[hybrid DFT (HSE06)] c-In₂O₃, W_In-Oᵢ pair, in its lowest form at each charge (remark: not checked against measurements): slope of the formation energy with tensile biaxial strain in the (001) plane (charge +3, Fermi level at the valence band top, minimum over orientations) = -108 meV/%, slope of the formation energy with tensile biaxial strain in the (001) plane (charge +3, Fermi level at the valence band top, maximum over orientations) = -48 meV/%, slope of the formation energy with tensile strain under uniaxial stress along [110] (charge +3, Fermi level at the valence band top, minimum over orientations) = -60 meV/%, slope of the formation energy with tensile strain under uniaxial stress along [110] (charge +3, Fermi level at the valence band top, maximum over orientations) = 0 meV/%
[r²SCAN+rVV10] Ru(0001) with one hcp-bound O atom per four top-layer Ru atoms (2×2 periodicity), surface Ru atom (bonded to H, O and 9 Ru, and to Si of the adsorbate; 1.0 Å below the adsorbate-free surface's top heavy atom) beside intact adsorbed SiH2(NEt2)2, coverage 0.57 per nm² (remark: partly dissociated, with a bond stretched by over 18%; at best metastable, as a reacted form is lower; a bond of the surface opens): bond length Ru-H = 1.65 Å, bond length Ru-O = 2.07 Å, shortest bond length Ru-Ru = 2.66 Å, longest bond length Ru-Ru = 2.82 Å, bond length Ru-Si (to the adsorbate) = 2.42 Å
[PW6B95-D3(BJ)//ωB97X-D3(BJ)] product complex (PC) for the ligand exchange Ta(CH₃)₃Cl₂(g) + Zn(C₂H₅)₂(g) → Ta(C₂H₅)(CH₃)₂Cl₂(g) + Zn(C₂H₅)(CH₃)(g), singlet (remark: not checked against measurements): enthalpy at 298 K relative to the separated reactants = -34.1 kJ/mol
[LC-ωPBE-D3(BJ)/SMD//B3LYP-D4] the aqueous oxidation of the Ge-Ge bond of GeH2(GeH3)-GeH3 (a cluster model of germanium) by H2O2 with F⁻, 3 further explicit waters, etchant at 1 mol/L, its parts already together, one-step oxidation (remark: this method missed its lab check; ωB97M-V's barriers for Ge and SiGe are far above those from measured etch rates): log10 of the Eyring rate per bond in s⁻¹ (25 °C, 1 mol/L of preassociated etchant) = -20.8
[r²SCAN+rVV10//rev-vdW-DF2] HCO* → CO* + H* on Si-terminated HfSi(210) (b < c < a) (remark: the same calculation in rev-vdW-DF2 missed its lab check): activation barrier from the adsorbed reactant = 0.68 eV
[optB86b-vdW on r²SCAN geometries] TiSi₂ (Fddd), point defect Y_Si, rich limits set by the pure elements or spontaneous vacancies, ignoring other compounds (remark: not checked against measurements): solution energy (Ti-rich, Y from bulk Y) = 1.27 eV, solution energy (Si-rich, Y from bulk Y) = 2.09 eV
[r²SCAN ΔSCF on r²SCAN+rVV10 geometries] amorphous InGaZnO₄ surface at a coverage of 6.9 OH per nm², Zn atom (bonded to 2 C, and to O of the surface) of intact adsorbed ZnEt2, coverage 0.43 per nm² (remark: not checked against measurements; one small patch, and a learned potential made the glass; the surface is metastable, as it has a lower form): core-level Zn 2p3/2 binding-energy shift (relative to Zn bonded to 2 C in gaseous ZnEt2) = -1.98 eV, initial-state part of the Zn 2p3/2 shift (relative to Zn bonded to 2 C in gaseous ZnEt2) = -0.88 eV, final-state (screening) part of the Zn 2p3/2 shift (relative to Zn bonded to 2 C in gaseous ZnEt2) = -1.10 eV
[DFT (r2SCAN)] 3C-SiC:O (F-43m, [O] = 3.0×10²¹ cm⁻³, 6.25% of Si sites), periodic array of neutral dopants, at the undoped r2SCAN lattice, site symmetry mm2, no spin-orbit coupling (remark: not checked against measurements): magnetic moment per dopant = 2 μB, magnetic moment on O = 0.13 μB, magnetic moment on O's neighbors = 0.80 μB
[PBEsol on r²SCAN geometries] Sn substituting for Zr in amorphous ZrB₂, mean over sites (remark: not checked against measurements; a learned potential made the glass; some hops differ from the host atom's; sites were chosen for an easy hop of the host's atom): binding energy to a neighbouring Zr vacancy (positive if they attract) = 0.29 eV
[r²SCAN+rVV10] CHF₃ adsorbate on the unpassivated Ta-terminated θ-TaN(0001) surface, coverage 1.12 per nm², intact (remark: the surface is metastable, as it has a lower form): net Bader charge on the adsorbate = -0.07 e, work function change on adsorption = -0.28 eV
[binary-encounter-Bethe (BEB) theory on Hartree-Fock orbitals with an ωB97M-V threshold] gaseous CH2ClBr, name: bromochloromethane (remark: this method missed its lab check): peak total electron-impact ionization cross section = 9.74 Å²
[RPBE] diffusion of copper along a Σ7 (321)[-111] symmetrical tilt grain boundary in face-centered cubic rhodium (remark: the same calculation in r2SCAN missed its lab check): energy of the substitutional Cu above the most stable state of Cu there = 0.00 eV, energy of the pair of substitutional Cu and a vacancy on Rh sites above the most stable state of Cu there = 0.90 eV, energy of the Cu interstitial or interstitialcy above the most stable state of Cu there = 0.84 eV
[hybrid DFT (HSE06)] HfO2 (Pca21), C on O's site next to N on O's site, charge 0, spin 1/2, on the O site with 4 Hf at a mean 2.18 Å and the O site with 4 Hf at a mean 2.18 Å, about C1 symmetry, nucleus: Hf with 6 O at 2.07 to 2.22 Å and 1 C at 2.37 Å, 2.37 Å from the atom with the most spin (remark: the electron may be partly the host's own; the isotropic part lacks core polarization): isotropic ¹⁷⁷Hf hyperfine coupling a = 71.8 MHz, axial ¹⁷⁷Hf hyperfine coupling b (A∥ = a + 2b) = 5.94 MHz
[RPBE//r²SCAN+rVV10] initially bare GaN(10-10), after adsorbing 18.3 H per nm², removal of one surface atom as NH3(g), 0.99 nm² cell (remark: not checked against measurements; a rebuilt layer, which a real surface needn't reach; an upper bound): removal energy (at the easiest site found, with any ligands taken from the surface) = 1.39 eV
[HSE06 ΔSCF on r²SCAN+rVV10 geometries] bare anatase TiO2(101), Hf atom (bonded to 4 Cl, and to 3 O of the surface) of intact adsorbed HfCl4, coverage 0.86 per nm² (remark: its lab check passed, but had no case like this; its calibration, in a metal, may not carry over; less sure for a transition metal in a compound): core-level Hf 4f7/2 binding energy (from the vacuum level of the adsorbate-free surface, calibrated to one measured line) = 22.48 eV
[ωB97X-D3(BJ)] gaseous Fe(dmbd)(CO)3⁺, doublet, cation of: tricarbonyl(2,3-dimethylbutadiene)iron: Hirshfeld charge on the Fe atom = 0.08 e, Hirshfeld charge on the 2,3-dimethylbutadiene ligand = 0.53 e, least positive Hirshfeld charge on one carbonyl ligand = 0.12 e, most positive Hirshfeld charge on one carbonyl ligand = 0.14 e, Hirshfeld spin population on the Fe atom = 0.87, Hirshfeld spin population on the 2,3-dimethylbutadiene ligand = 0.09
[r²SCAN+rVV10//rev-vdW-DF2] reaction Co(EtCp)2(g) + 14 O2(g) → Co(s) + 14 CO2(g) + 9 H2(g) (remark: this method missed its lab check, putting depositions too far uphill): electronic reaction energy = -53.32 eV, reaction free energy with each gas at 1 bar (200 °C) = -58.73 eV, reaction free energy with each gas at 1 bar (300 °C) = -59.60 eV, reaction free energy with each gas at 1 bar (400 °C) = -60.50 eV
[r²SCAN+rVV10] perovskite-structured SrTiO₃, (110) film at 0% biaxial strain, space group R3c, pseudocubic axes a ≤ b (remark: this method missed its lab check; functionals disagree on how polar it is; the cell is polar, so this may be a frozen ferroelectric's response; its symmetry isn't settled; r2SCAN+rVV10 missed a lab check of how strain shifts anatase's soft mode; omits the quantum motion that keeps real SrTiO3 non-polar): soft-mode frequency along b = 18 cm-1, soft-mode share of the ionic permittivity along a = 0.36, soft-mode share of the ionic permittivity along b = 0.36
[r²SCAN + harmonic transition-state theory] Ta₄N₅ (I4/m), B diffusing interstitially, in the fastest direction, along [001], under 1 bar each of B2H6 and H2, as if the solution stayed dilute and no compound formed (remark: not checked against measurements; one hop wasn't confirmed by a DFT saddle, so a barrier may be higher; a lower path may have been missed): log10 of the permeability in atoms/(m s) (100 °C) = -40.7, log10 of the permeability in atoms/(m s) (400 °C) = -10.2, log10 of the permeability in atoms/(m s) (800 °C) = 4.0
[LAK on r²SCAN geometries] a-InZnO (In:Zn = 1:1), O atom (bonded to 3 In; 3.22 Å from the defect) at an O vacancy holding two H (charge +2; as one H on metal and a hydroxyl; the missing O was bonded to 3 In and 1 Zn; nearest metals Zn at 1.8 Å, In at 2.2 Å, In at 2.3 Å, In at 2.8 Å and In at 3.0 Å) (remark: such values missed their lab check; a learned potential made the glass): quadrupole coupling C_Q of ¹⁷O = 3.97 MHz
[PBEsol ΔSCF on HSE06 geometries] Al₂O₃ on a 4H-SiC(0001) substrate, Al atom (bonded to 1 O at 1.79 Å, 1 C at 1.99 Å and 2 Al at 2.57 to 2.59 Å; 1.2 Å from the defect's centre; 1.2 Å into the amorphous Al2O3 from the interface at the C face (000-1) of 4H-SiC) at an O vacancy (charge -1; spin moment 1 μB; 1.8 Å into the amorphous Al2O3 from the interface at the C face (000-1) of 4H-SiC) in a stack (remark: atoms' shifts narrowly missed their lab check; one small model of the interface; the frozen core made Al's shifts 12% off in test molecules): initial-state part of the Al 2p shift (relative to the mean line inside the amorphous Al2O3 without the defect) = -1.38 eV, final-state (screening) part of the Al 2p shift (relative to the mean line inside the amorphous Al2O3 without the defect) = -1.07 eV
[HSE06-D3(BJ) on r²SCAN+rVV10 geometries] bilayer of BP on MoSSe in AbA Ca stacking (sites lettered from the bottom, anions upper case, MoSSe as Se-Mo-S from the bottom), sites lettered from the bottom, anions in capitals, strained to a common lattice (remark: not checked against measurements): electrostatic potential step (vacuum above minus below) = -633.7 mV
[hybrid DFT (HSE06)] monoclinic ZrO₂, Al_Zr-Al_Zr pair, in its lowest form at each charge (remark: not checked against measurements): change in formation energy at a hydrostatic volume change of -1.5% (charge -2, Fermi level at the valence band top) = -111 meV, change in formation energy at a hydrostatic volume change of +1.5% (charge -2, Fermi level at the valence band top) = 141 meV, change in formation energy at -2% biaxial strain in the (001) plane (charge -2, Fermi level at the valence band top) = -460 meV, change in formation energy at +2% biaxial strain in the (001) plane (charge -2, Fermi level at the valence band top) = 341 meV, change in formation energy at -1% strain under uniaxial stress along [100] (charge -2, Fermi level at the valence band top) = 17 meV, change in formation energy at +1% strain under uniaxial stress along [100] (charge -2, Fermi level at the valence band top) = -6 meV
[PBEsol ΔSCF on r²SCAN+rVV10 geometries] H-terminated diamond(111) surface, one H atom per outermost C atom, surface C atom (bonded to 3 C, and to O of the adsorbate; level with the adsorbate-free surface's top heavy atom) beside reacted atomic O (turned into OH (with H from the slab, on C)), coverage 1.14 per nm² (remark: other products may be lower): core-level C 1s binding energy (from the vacuum level of the adsorbate-free surface, calibrated to one measured line) = 289.90 eV, core-level C 1s binding-energy shift (relative to the substrate's own line) = 1.53 eV
[RPBE on rescaled r²SCAN geometries] TiN (Fm-3m), free-standing (100) slab, 5.08 nm thick,, 24 atomic layers, 300 K, current along [001] (remark: not checked against measurements): ballistic conductance per width = 71.7 G₀/nm, ballistic conductance per cross-sectional area = 1.08 ×10¹⁵ S/m², ratio to the bulk's ballistic conductance per area = 0.986, ratio to the bulk's conductivity (at the same constant relaxation time) = 0.928
[r²SCAN+rVV10] polar orthorhombic (Pca2_1) HfO₂, Mg on 3.12% of cation sites, compensating O vacancies on 1.56% of O sites, uncompensated O vacancies on 1.56% of O sites, stress-free, one quasi-random Hf31MgO62 cell, single domain, axis 1 the long one and 3 along the polarization as counted from fluorite (remark: not checked against measurements): piezoelectric constant e33 = -1.34 C/m², piezoelectric constant e31 = -1.33 C/m², piezoelectric constant e32 = -1.32 C/m², piezoelectric constant e15 = -0.21 C/m², piezoelectric constant e24 = 0.65 C/m²
[rev-vdW-DF2] reaction Mo(N(CH3)2)4* → Mo(N(CH3)2)3* + N(CH3)2* on Si-terminated tetragonal MoSi2(112) precovered with 4.8 I per nm², 1.65 nm² cell (remark: this method missed its lab check on clean surfaces' barriers; includes a transfer of charge that depends on the cell, and is probably overstated; the surface itself rearranges; the layer rearranges into a higher form than its reference, and a lower one may exist; only an estimate, as no saddle converged): activation barrier from the adsorbed reactant = 1.36 eV
[DFT (r2SCAN)] amorphous In-Zn oxide (In:Zn = 5:1), O atom (bonded to 4 In; 3.46 Å from the defect) at an O vacancy (charge 0; the missing O was bonded to 4 In; nearest metals In at 1.9 Å, In at 1.9 Å, In at 2.3 Å, In at 2.4 Å and In at 3.8 Å) (remark: not checked against measurements; a learned potential made the glass; it may ionize in a larger cell; with the core hole its sign may differ): initial-state O 1s binding-energy shift (relative to its element's mean in the defect-free film) = 0.19 eV, initial-state O 1s binding-energy shift (relative to the same atom without the defect) = -0.10 eV
[DFT (LDA)] BaTiO₃ perovskite (1 Mg_Ti + 1 O vacancy per 8 f.u.), lowest arrangement found, stress-free, space group Cm, pseudocubic axes a ≤ b ≤ c (remark: not checked against measurements; the cell is polar, so this may be a frozen ferroelectric's response; includes local shifts around the defects): ionic polarization from formal charges = 8.2 μC/cm²
[DFT (r2SCAN)] oxygen-vacancy–hydrogen complex near the interface of a-Al₂O₃-capped β-Ga₂O₃(-201), 3.1 Å into the amorphous Al2O3 from interface 1 (remark: one site in one model; a lower structure may be missing; the passivant doesn't stay bonded at the defect; includes a wider rearrangement of the stack; its depth differs with its charge; not checked against measurements): passivation reaction energy (negative if exothermic) exchanging atoms with H2 molecules (Fermi level at mid-gap of β-Ga2O3) = -0.63 eV
[harmonic transition-state theory on RPBE//rev-vdW-DF2] the reaction CH3CH2I* → C2H5* + I* on Ir(111) precovered with 7.8 CO per nm², 1.03 nm² cell (remark: the layer rearranges into a higher form than its reference, and a lower one may exist; the barrier may be too high, as the path starts above the reactants' lowest state; further bonds break past the saddle): log10 of the backward rate constant in s⁻¹ (300 °C, per site at unit coverages) = 1.7
[HSE06-D3(BJ)//r²SCAN+rVV10] α-cristobalite SiO2(101) with 4.9 single silanols per nm², reaction In-O-H* + SiCl4 → In-O-SiCl3* + HCl (next cycle's ligand exchange; following O-H* + InMe3 → O-InMe2* + CH4 and then O-InMe2* + H2O → O-InMe(OH)* + CH4 and then O-InMe(OH)* + H2O → O-In(OH)2* + CH4; the grafted In is bonded to one O and one OH of the surface), 1.63 nm² cell (remark: r2SCAN+rVV10 missed its lab check on barriers; a lower path may exist; other bonds change too; the starting surface has a lower form): activation barrier (from an intermediate) = 1.22 eV, transition-state energy (relative to the separated reactants) = -0.15 eV, reverse barrier (from an intermediate) = 1.32 eV